{"formula": "orthorhombic LaPd5P2 (103) surface", "sg": "No. 71", "xc": "r²SCAN", "γ_surf [J/m²]": 1.1}
{"formula": "monoclinic Bi5CuS8 (31-1) surface", "sg": "No. 5", "xc": "r2SCAN+rVV10", "γ_surf [J/m²]": 0.5}